Relaxed structures from a DFT study of Mn substituting for Al at the coincidence interface of Al3Sc(111) with N-terminated wurtzite AlN(000-1)

They can include metastable forms and reference structures, such as a clean host or a free molecule. Learned potentials proposed many of the starting structures, and made any amorphous part.

A periodic cell (Al132MnN52Sc27, net moment 2.2 μB), relaxed in r2SCAN with the first 42 atoms held:
212
Lattice="11.5584 0 0 -5.7792 10.0099 0 0.4357 -1.8215 26.6868" pbc="T T T"
Al 9.463 2.091 21.524
N 1.896 -0.734 21.646
N 5.02 0.044 21.645
N 8.093 0.797 21.587
N -0.288 1.554 21.588
N 5.932 3.157 21.632
N -2.54 3.924 21.591
N 0.586 4.606 21.641
N 3.678 5.422 21.628
N -1.651 6.96 21.646
N 4.521 8.515 21.634
N 2.839 2.342 21.706
N 6.767 6.238 21.708
N 1.432 7.695 21.701
Al 0.093 -0.245 22.242
Al 3.24 0.523 22.241
Al 6.345 1.363 22.238
Al 4.173 3.673 22.249
Al -1.172 5.153 22.244
Al 1.919 5.875 22.246
Al 4.947 6.727 22.242
Al -3.413 7.491 22.241
Al -0.34 8.261 22.237
Al 8.54 -0.987 22.253
Al 1.031 2.829 22.266
Al 7.252 4.425 22.26
Al 2.216 -0.417 24.783
Al 5.123 -0.433 24.786
Al 5.075 4.538 24.823
Al 2.209 4.629 24.821
Al -2.12 7.066 24.789
Al 3.72 7.064 24.816
Al 8.05 -0.421 24.884
Al 10.939 -0.405 24.853
Al 6.552 2.018 24.858
Al 0.74 2.106 24.886
Sc 3.612 2.074 24.883
Al 7.989 4.525 24.888
Al -0.712 4.599 24.859
Sc 6.587 7.032 24.88
Sc 0.801 7.121 24.885
Sc 9.444 2.069 24.973
Al 3.256 2.22 0.532
Al 4.695 4.715 0.523
Al 1.79 4.753 0.542
Al 0.348 7.238 0.524
Al 6.127 7.208 0.542
Al -3.97 9.74 0.532
Al -1.094 9.731 0.535
Al 1.834 9.732 0.539
Al 4.709 9.741 0.523
Sc 0.386 2.25 0.581
Sc 6.15 2.191 0.583
Al 9.051 2.217 0.58
Al -1.09 4.75 0.582
Al 7.567 4.714 0.584
Sc -2.561 7.24 0.587
Sc 3.251 7.233 0.581
Sc 9.054 0.549 2.921
Al 0.379 0.564 2.924
Sc 3.266 0.559 2.893
Al 6.165 0.551 2.929
Al 1.821 3.071 2.917
Al 4.718 3.056 2.92
Sc 0.382 5.576 2.926
Al 3.264 5.573 2.929
Sc 6.144 5.561 2.928
Al -3.965 8.061 2.924
Al -1.072 8.063 2.933
Al 1.826 8.067 2.935
Al 4.709 8.062 2.931
Al -1.066 3.067 2.951
Al 7.606 3.054 2.953
Al -2.518 5.566 2.96
Al 1.827 1.405 5.255
Al 4.749 1.398 5.258
Al 7.635 1.38 5.313
Al 10.499 1.392 5.31
Al 0.392 3.915 5.307
Sc 3.287 3.913 5.265
Al 6.18 3.906 5.317
Al -1.041 6.389 5.329
Al 1.84 6.403 5.333
Al 4.734 6.399 5.332
Al 7.611 6.393 5.315
Al -2.498 8.878 5.259
Sc 0.399 8.884 5.305
Al 3.284 8.899 5.324
Sc 6.168 8.899 5.283
Sc 9.066 3.898 5.352
Al 4.709 -0.283 7.548
Al 3.335 2.271 7.521
Al 1.83 -0.272 7.566
Al 7.596 -0.315 7.707
Al 10.513 -0.244 7.67
Sc 6.23 2.189 7.691
Al 9.075 2.215 7.714
Sc 0.412 2.274 7.679
Al 1.897 4.723 7.688
Al 4.776 4.72 7.696
Al 7.63 4.759 7.731
Sc -2.49 7.243 7.709
Sc 3.312 7.237 7.743
Al 6.202 7.276 7.702
Al -1.039 4.753 7.752
Al 0.404 7.211 7.755
Mn 3.273 0.643 9.336
Al 0.632 0.673 9.963
Al 4.813 2.764 10.025
Al 2.159 2.922 10.036
Al 4.801 8.203 10.045
Al 5.76 0.193 10.074
Sc 8.951 0.557 10.082
Al 7.634 3.101 10.123
Sc 0.512 5.346 10.128
Al 3.402 5.506 10.057
Al -2.419 5.656 10.143
Sc 6.262 5.703 10.131
Al 1.747 7.997 10.143
Al -1.044 2.994 10.187
Al -3.615 8.459 10.2
Sc 3.205 0.716 12.024
Sc -0.518 8.016 12
Sc 0.078 -0.53 12.345
Al 6.37 1.575 12.317
Al 0.84 2.766 12.347
Sc 3.846 3.885 12.331
Al 9.254 2.222 12.438
Al -1.293 4.965 12.447
Al 1.941 6.193 12.399
Al 4.768 6.689 12.426
Al -3.405 7.162 12.42
Al 2.991 8.906 12.424
Al 7.437 4.432 12.459
N 3.208 0.546 14.217
N -0.361 8.237 14.187
N 6.339 1.34 14.26
N 0.952 2.861 14.3
N 1.868 5.956 14.337
N -3.49 7.441 14.333
N 0.102 -0.234 14.404
N 9.425 2.07 14.361
N 4.077 3.65 14.381
N 7.207 4.402 14.385
N -1.218 5.147 14.372
N 4.98 6.701 14.38
N 2.745 9.028 14.358
Al 4.985 0.025 14.747
Al 1.912 -0.741 14.835
Al 2.753 2.32 14.814
Al -1.672 6.965 14.812
Al 1.391 7.755 14.825
Al 8.092 0.802 14.865
Al -0.359 1.564 14.876
Al 5.86 3.125 14.851
Al -2.566 3.872 14.882
Al 0.557 4.66 14.852
Al 3.637 5.449 14.903
Al 6.741 6.188 14.887
Al 4.524 8.492 14.886
N 1.905 -0.744 16.744
N 4.995 0.032 16.69
N 2.765 2.326 16.727
N -1.67 6.972 16.731
N 1.413 7.735 16.739
N 8.102 0.811 16.794
N -0.349 1.581 16.801
N 5.879 3.112 16.756
N -2.56 3.875 16.809
N 0.565 4.648 16.758
N 3.649 5.432 16.795
N 6.765 6.201 16.781
N 4.533 8.497 16.783
Al 8.531 -1.012 17.286
Al 0.116 -0.243 17.263
Al 3.226 0.543 17.275
Al 6.303 1.318 17.274
Al 9.438 2.086 17.34
Al 1.016 2.86 17.29
Al 4.094 3.619 17.277
Al 7.202 4.407 17.29
Al -1.208 5.182 17.272
Al 1.871 5.948 17.302
Al 4.991 6.707 17.317
Al -3.444 7.472 17.292
Al -0.348 8.257 17.28
N 8.529 -1.024 19.19
N 0.126 -0.254 19.172
N 3.227 0.548 19.191
N 6.302 1.324 19.176
N 1.047 2.854 19.19
N 4.116 3.625 19.19
N 7.207 4.432 19.193
N -1.196 5.192 19.177
N 1.882 5.937 19.205
N 4.996 6.712 19.215
N -3.438 7.473 19.203
N -0.335 8.257 19.194
N 9.45 2.087 19.335
Al 1.902 -0.745 19.738
Al 4.992 0.035 19.744
Al 8.032 0.737 19.682
Al -0.223 1.536 19.679
Al 5.893 3.134 19.736
Al -2.574 3.992 19.681
Al 0.572 4.64 19.744
Al 3.666 5.421 19.732
Al -1.658 6.975 19.742
Al 4.54 8.502 19.737
Al 2.818 2.343 19.769
Al 6.765 6.223 19.77
Al 1.426 7.708 19.769

A periodic cell (Al133N52Sc27), relaxed in r2SCAN with the first 42 atoms held:
212
Lattice="11.5584 0 0 -5.7792 10.0099 0 0.4357 -1.8215 26.6868" pbc="T T T"
Al 9.463 2.091 21.524
N 1.896 -0.734 21.646
N 5.02 0.044 21.645
N 8.093 0.797 21.587
N -0.288 1.554 21.588
N 5.932 3.157 21.632
N -2.54 3.924 21.591
N 0.586 4.606 21.641
N 3.678 5.422 21.628
N -1.651 6.96 21.646
N 4.521 8.515 21.634
N 2.839 2.342 21.706
N 6.767 6.238 21.708
N 1.432 7.695 21.701
Al 0.093 -0.245 22.242
Al 3.24 0.523 22.241
Al 6.345 1.363 22.238
Al 4.173 3.673 22.249
Al -1.172 5.153 22.244
Al 1.919 5.875 22.246
Al 4.947 6.727 22.242
Al -3.413 7.491 22.241
Al -0.34 8.261 22.237
Al 8.54 -0.987 22.253
Al 1.031 2.829 22.266
Al 7.252 4.425 22.26
Al 2.216 -0.417 24.783
Al 5.123 -0.433 24.786
Al 5.075 4.538 24.823
Al 2.209 4.629 24.821
Al -2.12 7.066 24.789
Al 3.72 7.064 24.816
Al 8.05 -0.421 24.884
Al 10.939 -0.405 24.853
Al 6.552 2.018 24.858
Al 0.74 2.106 24.886
Sc 3.612 2.074 24.883
Al 7.989 4.525 24.888
Al -0.712 4.599 24.859
Sc 6.587 7.032 24.88
Sc 0.801 7.121 24.885
Sc 9.444 2.069 24.973
Al 3.259 2.217 0.531
Al 1.796 4.75 0.542
Al 4.699 4.712 0.523
Al 0.351 7.234 0.521
Al 6.131 7.206 0.541
Al -3.967 9.737 0.531
Al -1.092 9.73 0.532
Al 1.838 9.729 0.535
Al 4.713 9.738 0.521
Sc 0.39 2.248 0.576
Sc 6.154 2.189 0.578
Al 9.056 2.215 0.576
Al -1.087 4.747 0.579
Al 7.571 4.712 0.582
Sc -2.558 7.237 0.583
Sc 3.255 7.229 0.575
Al 6.17 0.549 2.916
Sc 9.062 0.545 2.915
Al 0.387 0.559 2.916
Sc 3.271 0.557 2.901
Al -1.058 3.063 2.946
Al 1.827 3.067 2.914
Al 4.719 3.055 2.913
Al 7.613 3.051 2.947
Sc 0.386 5.572 2.924
Al 3.269 5.567 2.925
Sc 6.153 5.557 2.928
Al -3.959 8.059 2.917
Al -1.069 8.061 2.921
Al 1.839 8.058 2.919
Al 4.715 8.054 2.921
Al -2.511 5.563 2.958
Al 1.845 1.393 5.271
Al 4.747 1.389 5.266
Al 7.646 1.375 5.298
Al 10.51 1.381 5.3
Al 0.402 3.908 5.303
Sc 3.29 3.899 5.265
Al 6.185 3.899 5.311
Sc 9.076 3.893 5.35
Al -1.037 6.39 5.329
Al 1.848 6.389 5.322
Al 4.739 6.39 5.317
Al 7.625 6.394 5.32
Al -2.485 8.884 5.261
Sc 0.425 8.872 5.261
Al 3.298 8.883 5.302
Sc 6.177 8.886 5.27
Al 4.832 -0.317 7.472
Al 1.786 -0.269 7.562
Al 3.34 2.242 7.574
Al 7.645 -0.31 7.666
Al 10.506 -0.259 7.654
Sc 6.25 2.194 7.672
Al 9.085 2.217 7.702
Sc 0.398 2.271 7.664
Al 1.899 4.694 7.689
Al 4.782 4.709 7.679
Al -1.036 4.757 7.746
Al 7.643 4.762 7.726
Al 0.411 7.203 7.739
Sc 3.313 7.212 7.724
Sc -2.486 7.271 7.725
Al 6.198 7.264 7.698
Al 3.457 0.31 9.479
Al 0.535 0.657 9.926
Al 6.035 0.273 10.046
Al 2.151 2.878 10.032
Al 4.827 2.86 9.97
Al 3.392 5.485 10.049
Al 4.745 8.17 10.049
Sc 8.98 0.557 10.073
Al 7.668 3.098 10.11
Sc 0.5 5.352 10.123
Al -2.439 5.632 10.124
Sc 6.245 5.679 10.125
Al 1.774 7.973 10.131
Al -1.063 3.018 10.162
Al -3.938 8.318 10.172
Sc -0.505 8.048 11.983
Sc 3.112 0.699 12.136
Sc 0.018 -0.495 12.338
Al 6.333 1.63 12.326
Al 0.814 2.769 12.342
Sc 3.855 3.868 12.324
Al 9.297 2.21 12.437
Al -1.305 5.018 12.444
Al 1.933 6.18 12.402
Al 4.755 6.674 12.432
Al -3.351 7.193 12.425
Al 2.974 8.899 12.426
Al 7.4 4.416 12.459
N -0.361 8.247 14.184
N 3.196 0.547 14.255
N 6.331 1.341 14.261
N 0.949 2.868 14.302
N 1.86 5.959 14.341
N -3.498 7.447 14.336
N 8.518 -0.98 14.36
N 0.093 -0.231 14.405
N 9.421 2.074 14.362
N 4.07 3.649 14.382
N 7.205 4.405 14.386
N -1.225 5.152 14.37
N 4.975 6.703 14.382
Al 1.891 -0.747 14.849
Al 4.986 0.025 14.76
Al 2.743 2.335 14.832
Al -1.675 6.974 14.806
Al 1.386 7.757 14.826
Al 8.086 0.805 14.864
Al -0.361 1.568 14.877
Al 5.855 3.129 14.853
Al -2.57 3.877 14.882
Al 0.55 4.665 14.854
Al 3.631 5.45 14.899
Al 6.737 6.192 14.886
Al 4.517 8.493 14.887
N 4.993 0.034 16.697
N 2.761 2.331 16.737
N -1.673 6.976 16.729
N 1.409 7.737 16.74
N 1.897 -0.743 16.753
N 8.098 0.815 16.793
N -0.352 1.583 16.803
N 5.875 3.115 16.758
N -2.563 3.878 16.809
N 0.559 4.651 16.759
N 3.645 5.433 16.793
N 6.761 6.202 16.781
N 4.529 8.499 16.784
Al 8.526 -1.01 17.286
Al 0.11 -0.241 17.268
Al 3.221 0.545 17.278
Al 6.3 1.321 17.278
Al 9.435 2.089 17.34
Al 1.01 2.864 17.294
Al 4.091 3.623 17.282
Al 7.199 4.41 17.291
Al -1.213 5.186 17.273
Al 1.868 5.95 17.302
Al 4.988 6.709 17.316
Al -3.447 7.473 17.294
Al -0.35 8.258 17.284
N 8.527 -1.022 19.19
N 0.122 -0.252 19.175
N 3.225 0.549 19.192
N 6.301 1.326 19.177
N 1.044 2.856 19.192
N 4.114 3.627 19.192
N 7.205 4.433 19.193
N -1.199 5.193 19.177
N 1.88 5.938 19.205
N 4.994 6.714 19.214
N -3.44 7.473 19.204
N -0.337 8.258 19.196
N 9.448 2.088 19.334
Al 1.9 -0.744 19.738
Al 4.99 0.036 19.745
Al 8.03 0.738 19.683
Al -0.225 1.537 19.681
Al 5.891 3.135 19.738
Al -2.576 3.994 19.682
Al 0.57 4.642 19.746
Al 3.664 5.423 19.733
Al -1.66 6.976 19.743
Al 4.538 8.503 19.738
Al 2.816 2.344 19.77
Al 6.763 6.224 19.771
Al 1.424 7.709 19.77

A periodic cell (Al132MnN52Sc27, net moment 2.1 μB), relaxed in r2SCAN with the first 42 atoms held:
212
Lattice="11.5584 0 0 -5.7792 10.0099 0 0.4357 -1.8215 26.6868" pbc="T T T"
Al 9.463 2.091 21.524
N 1.896 -0.734 21.646
N 5.02 0.044 21.645
N 8.093 0.797 21.587
N -0.288 1.554 21.588
N 5.932 3.157 21.632
N -2.54 3.924 21.591
N 0.586 4.606 21.641
N 3.678 5.422 21.628
N -1.651 6.96 21.646
N 4.521 8.515 21.634
N 2.839 2.342 21.706
N 6.767 6.238 21.708
N 1.432 7.695 21.701
Al 0.093 -0.245 22.242
Al 3.24 0.523 22.241
Al 6.345 1.363 22.238
Al 4.173 3.673 22.249
Al -1.172 5.153 22.244
Al 1.919 5.875 22.246
Al 4.947 6.727 22.242
Al -3.413 7.491 22.241
Al -0.34 8.261 22.237
Al 8.54 -0.987 22.253
Al 1.031 2.829 22.266
Al 7.252 4.425 22.26
Al 2.216 -0.417 24.783
Al 5.123 -0.433 24.786
Al 5.075 4.538 24.823
Al 2.209 4.629 24.821
Al -2.12 7.066 24.789
Al 3.72 7.064 24.816
Al 8.05 -0.421 24.884
Al 10.939 -0.405 24.853
Al 6.552 2.018 24.858
Al 0.74 2.106 24.886
Sc 3.612 2.074 24.883
Al 7.989 4.525 24.888
Al -0.712 4.599 24.859
Sc 6.587 7.032 24.88
Sc 0.801 7.121 24.885
Sc 9.444 2.069 24.973
Al 3.228 2.201 0.531
Al 1.763 4.733 0.541
Al 4.669 4.695 0.523
Al 0.321 7.218 0.522
Al 6.099 7.189 0.541
Al -3.998 9.723 0.535
Al -1.121 9.712 0.531
Al 1.808 9.713 0.54
Al 4.682 9.721 0.523
Sc 0.358 2.23 0.584
Sc 6.121 2.173 0.579
Al 9.024 2.198 0.579
Al -1.116 4.73 0.585
Al 7.539 4.694 0.58
Sc -2.591 7.221 0.585
Sc 3.225 7.212 0.58
Al 0.328 0.528 2.932
Sc 3.217 0.524 2.891
Al 6.114 0.519 2.917
Sc 9.004 0.512 2.924
Al 1.771 3.036 2.921
Al 4.667 3.02 2.922
Al 7.556 3.02 2.949
Sc 0.332 5.541 2.926
Al 3.214 5.533 2.932
Sc 6.094 5.525 2.921
Al -4.018 8.027 2.928
Al -1.124 8.028 2.92
Al 1.782 8.029 2.928
Al 4.662 8.026 2.933
Al -1.112 3.029 2.958
Al -2.57 5.527 2.956
Al 4.672 1.344 5.254
Al 7.562 1.332 5.305
Al 10.422 1.337 5.329
Al 1.746 1.355 5.257
Sc 3.211 3.849 5.28
Al 0.319 3.853 5.313
Al 6.104 3.852 5.308
Al -1.119 6.335 5.315
Al 1.763 6.34 5.331
Al 4.652 6.347 5.323
Al 7.525 6.337 5.314
Al -2.575 8.831 5.257
Sc 0.334 8.836 5.265
Al 3.214 8.846 5.331
Sc 6.083 8.853 5.304
Sc 8.99 3.839 5.352
Al 4.669 -0.395 7.519
Al 1.77 -0.307 7.546
Al 3.219 2.179 7.56
Al 7.512 -0.377 7.687
Sc 6.134 2.133 7.674
Al 9.005 2.149 7.75
Sc 0.328 2.163 7.706
Al 1.791 4.629 7.699
Al -1.103 4.65 7.731
Al 4.682 4.657 7.667
Al 7.529 4.67 7.714
Sc -2.63 7.149 7.693
Al 0.291 7.143 7.693
Sc 3.203 7.152 7.739
Al 6.078 7.216 7.704
Al 10.414 -0.326 7.755
Mn 3.291 0.475 9.333
Al 5.821 0.299 10.034
Al 4.636 2.744 9.952
Al 3.294 5.386 10.041
Al -1.429 8.093 10.029
Sc 8.744 0.509 10.129
Al -1.078 2.891 10.147
Sc 0.399 5.361 10.13
Al -2.537 5.474 10.128
Sc 6.158 5.607 10.081
Al 1.656 7.939 10.052
Al 4.642 8.127 10.137
Al -4.128 8.56 10.068
Al 1.946 2.534 10.198
Al 7.483 3.029 10.182
Sc 0.008 0.049 12.021
Sc 3.39 0.499 12.024
Al 6.369 1.501 12.35
Sc 3.879 3.827 12.331
Al -3.223 7.338 12.301
Sc 0.033 8.362 12.328
Al 0.726 2.974 12.432
Al 7.458 4.499 12.431
Al 1.995 6.165 12.426
Al 4.803 6.601 12.414
Al 2.977 8.864 12.412
Al 9.326 2.249 12.452
Al -1.278 4.965 12.459
N 0.128 -0.182 14.214
N 3.249 0.572 14.217
N -3.41 7.478 14.236
N 6.386 1.361 14.305
N 5.032 6.741 14.342
N 8.598 -0.968 14.358
N 9.444 2.099 14.379
N 1 2.917 14.352
N 4.118 3.656 14.381
N 7.24 4.436 14.351
N -1.196 5.191 14.385
N 1.909 5.964 14.379
N -0.286 8.278 14.378
Al 1.91 -0.708 14.748
Al 5.012 0.079 14.818
Al -0.322 1.587 14.837
Al 2.785 2.34 14.829
Al 6.801 6.234 14.836
Al -1.633 6.999 14.849
Al 4.613 8.543 14.833
Al 8.139 0.816 14.878
Al 5.905 3.152 14.852
Al -2.541 3.903 14.881
Al 0.583 4.701 14.89
Al 3.689 5.465 14.887
Al 1.491 7.755 14.895
N 1.912 -0.723 16.69
N 5.014 0.069 16.734
N 2.794 2.346 16.736
N 6.805 6.23 16.743
N 4.586 8.527 16.747
N 8.132 0.822 16.805
N -0.32 1.587 16.777
N 5.914 3.139 16.757
N -2.537 3.895 16.809
N 0.582 4.676 16.787
N 3.691 5.451 16.786
N -1.655 6.993 16.755
N 1.468 7.751 16.783
Al 8.584 -0.993 17.293
Al 0.146 -0.223 17.268
Al 3.234 0.559 17.275
Al 6.334 1.345 17.286
Al 9.467 2.101 17.329
Al 1.036 2.874 17.281
Al 4.125 3.638 17.277
Al 7.229 4.437 17.286
Al -1.193 5.202 17.288
Al 1.912 5.957 17.316
Al 5.03 6.732 17.295
Al -3.428 7.504 17.287
Al -0.316 8.278 17.278
N 8.558 -1.014 19.194
N 0.142 -0.241 19.172
N 3.232 0.554 19.191
N 6.32 1.339 19.183
N 1.057 2.861 19.186
N 4.131 3.635 19.19
N 7.22 4.451 19.19
N -1.186 5.203 19.188
N 1.904 5.941 19.214
N 5.016 6.726 19.201
N -3.429 7.491 19.198
N -0.316 8.267 19.196
N 9.466 2.097 19.331
Al 1.912 -0.734 19.745
Al 5.004 0.045 19.739
Al 8.049 0.745 19.679
Al -0.212 1.548 19.682
Al 5.907 3.146 19.737
Al -2.562 4.001 19.682
Al 0.585 4.648 19.743
Al 3.685 5.431 19.732
Al -1.646 6.988 19.739
Al 4.559 8.51 19.741
Al 2.828 2.352 19.766
Al 6.778 6.237 19.771
Al 1.444 7.716 19.765

A periodic cell (Al133N52Sc27), relaxed in r2SCAN with the first 42 atoms held:
212
Lattice="11.5584 0 0 -5.7792 10.0099 0 0.4357 -1.8215 26.6868" pbc="T T T"
Al 9.463 2.091 21.524
N 1.896 -0.734 21.646
N 5.02 0.044 21.645
N 8.093 0.797 21.587
N -0.288 1.554 21.588
N 5.932 3.157 21.632
N -2.54 3.924 21.591
N 0.586 4.606 21.641
N 3.678 5.422 21.628
N -1.651 6.96 21.646
N 4.521 8.515 21.634
N 2.839 2.342 21.706
N 6.767 6.238 21.708
N 1.432 7.695 21.701
Al 0.093 -0.245 22.242
Al 3.24 0.523 22.241
Al 6.345 1.363 22.238
Al 4.173 3.673 22.249
Al -1.172 5.153 22.244
Al 1.919 5.875 22.246
Al 4.947 6.727 22.242
Al -3.413 7.491 22.241
Al -0.34 8.261 22.237
Al 8.54 -0.987 22.253
Al 1.031 2.829 22.266
Al 7.252 4.425 22.26
Al 2.216 -0.417 24.783
Al 5.123 -0.433 24.786
Al 5.075 4.538 24.823
Al 2.209 4.629 24.821
Al -2.12 7.066 24.789
Al 3.72 7.064 24.816
Al 8.05 -0.421 24.884
Al 10.939 -0.405 24.853
Al 6.552 2.018 24.858
Al 0.74 2.106 24.886
Sc 3.612 2.074 24.883
Al 7.989 4.525 24.888
Al -0.712 4.599 24.859
Sc 6.587 7.032 24.88
Sc 0.801 7.121 24.885
Sc 9.444 2.069 24.973
Al 3.224 2.198 0.53
Al 1.759 4.73 0.541
Al 4.664 4.692 0.522
Al 0.317 7.216 0.522
Al 6.094 7.186 0.536
Al -4 9.72 0.532
Al -1.125 9.71 0.53
Al 1.802 9.71 0.54
Al 4.677 9.719 0.519
Sc 0.354 2.228 0.58
Sc 6.117 2.17 0.574
Al 9.02 2.196 0.577
Al -1.12 4.727 0.583
Al 7.536 4.691 0.577
Sc -2.595 7.217 0.581
Sc 3.22 7.209 0.575
Al 0.323 0.525 2.921
Sc 3.213 0.519 2.9
Al 6.108 0.513 2.914
Sc 8.998 0.509 2.923
Al 1.766 3.029 2.915
Al 4.657 3.014 2.915
Al 7.549 3.014 2.945
Al -2.577 5.52 2.949
Sc 0.323 5.533 2.926
Al 3.204 5.53 2.921
Sc 6.086 5.518 2.915
Al -4.023 8.021 2.916
Al -1.126 8.026 2.914
Al 1.773 8.024 2.924
Al 4.647 8.018 2.918
Al -1.118 3.023 2.957
Al 1.744 1.337 5.26
Al 4.651 1.332 5.271
Al 7.551 1.324 5.301
Al 10.419 1.33 5.331
Al 0.312 3.839 5.319
Sc 3.195 3.846 5.267
Al 6.089 3.845 5.298
Al -1.128 6.332 5.309
Al 1.751 6.339 5.317
Al 4.631 6.341 5.301
Al 7.514 6.328 5.298
Al -2.582 8.833 5.265
Sc 0.321 8.838 5.265
Al 3.197 8.845 5.319
Sc 6.059 8.834 5.262
Sc 8.979 3.832 5.35
Al 1.68 -0.402 7.473
Al 4.639 -0.39 7.572
Al 3.242 2.213 7.558
Al 4.67 4.668 7.648
Al 7.484 -0.366 7.689
Al 10.401 -0.331 7.742
Sc 0.351 2.143 7.726
Sc 6.136 2.144 7.659
Al 9.008 2.143 7.746
Al -1.109 4.635 7.725
Al 1.782 4.637 7.693
Al 7.524 4.658 7.702
Sc -2.636 7.124 7.671
Al 0.276 7.142 7.676
Sc 3.178 7.161 7.721
Al 6.057 7.169 7.664
Al 2.908 0.479 9.477
Al 4.669 2.831 9.918
Al 5.788 0.324 10.028
Al 3.291 5.446 10.044
Al -1.347 8.025 9.966
Al 1.64 7.954 10.044
Al -4.194 8.274 10.039
Sc 8.754 0.514 10.127
Al -1.092 2.917 10.127
Al -2.559 5.442 10.115
Sc 0.386 5.386 10.124
Sc 6.141 5.577 10.071
Al 4.607 8.113 10.13
Al 1.983 2.877 10.177
Al 7.511 3.031 10.156
Sc 0.031 0.035 11.993
Sc 3.427 0.59 12.135
Al 6.383 1.516 12.344
Sc 3.939 3.861 12.325
Al -3.15 7.342 12.31
Sc 0.011 8.363 12.321
Al 0.724 2.918 12.44
Al 7.427 4.467 12.43
Al 1.989 6.182 12.432
Al 4.805 6.616 12.415
Al 2.966 8.877 12.414
Al 9.378 2.237 12.45
Al -1.273 5.01 12.46
N 0.138 -0.185 14.206
N -3.404 7.486 14.237
N 3.256 0.583 14.254
N 6.395 1.361 14.307
N 5.038 6.747 14.342
N 8.606 -0.961 14.361
N 9.453 2.103 14.377
N 1.01 2.923 14.357
N 4.125 3.663 14.382
N 7.247 4.438 14.351
N -1.192 5.193 14.388
N 1.913 5.968 14.382
N -0.283 8.285 14.379
Al 1.91 -0.708 14.759
Al 5.03 0.08 14.834
Al -0.312 1.586 14.83
Al 2.79 2.362 14.843
Al 6.807 6.238 14.835
Al 4.619 8.548 14.832
Al 8.147 0.821 14.88
Al 5.911 3.153 14.853
Al -2.534 3.905 14.882
Al 0.588 4.704 14.891
Al 3.693 5.472 14.887
Al -1.627 7.002 14.852
Al 1.496 7.761 14.892
N 1.915 -0.72 16.696
N 5.021 0.072 16.743
N 2.799 2.354 16.745
N 6.81 6.232 16.741
N 4.591 8.53 16.747
N 8.137 0.826 16.806
N -0.315 1.588 16.774
N 5.918 3.142 16.758
N -2.533 3.897 16.809
N 0.586 4.679 16.788
N 3.696 5.455 16.786
N -1.651 6.996 16.757
N 1.472 7.755 16.782
Al 8.589 -0.99 17.292
Al 0.149 -0.22 17.272
Al 3.238 0.563 17.277
Al 6.34 1.349 17.29
Al 9.473 2.103 17.329
Al 1.038 2.878 17.283
Al 4.131 3.644 17.282
Al 7.233 4.439 17.287
Al -1.19 5.204 17.289
Al 1.915 5.961 17.316
Al 5.034 6.736 17.295
Al -3.424 7.506 17.29
Al -0.31 8.279 17.283
N 8.56 -1.012 19.193
N 0.144 -0.239 19.174
N 3.234 0.556 19.192
N 6.324 1.341 19.186
N 1.059 2.863 19.188
N 4.134 3.637 19.192
N 7.223 4.453 19.19
N -1.184 5.204 19.188
N 1.907 5.943 19.214
N 5.019 6.728 19.201
N -3.427 7.492 19.2
N -0.314 8.268 19.198
N 9.469 2.099 19.331
Al 1.914 -0.732 19.746
Al 5.006 0.046 19.74
Al 8.051 0.746 19.68
Al -0.21 1.549 19.684
Al 5.91 3.148 19.739
Al -2.56 4.002 19.683
Al 0.587 4.649 19.744
Al 3.687 5.433 19.733
Al -1.644 6.989 19.741
Al 4.561 8.511 19.741
Al 2.83 2.354 19.767
Al 6.78 6.238 19.773
Al 1.447 7.717 19.767
